Computed values

crystal, case, theory, remark, result
clean Cu(111) surface, "Cl atom (bonded to B, and to Cu of the surface; one of 3 alike) of intact adsorbed BCl3, coverage 1.14 per nm²", RPBE ΔSCF on r2SCAN+rVV10 geometries, not checked against measurements, "core-level Cl 2p3/2 binding-energy shift (relative to Cl bonded to B in gaseous BCl3, after adding the adsorbate-free surface's work function) -2.99 eV"
"Si(100)-(2×1), with one H on each dimer atom", "reaction MoO2Br2 → MoO2Br* + Br* (opening one of the surface's Si-Si bonds), 1.18 nm² cell", HSE06-D3(BJ)//r2SCAN+rVV10, not checked against measurements, reaction energy (from the separated reactants to the adsorbed products) -0.21 eV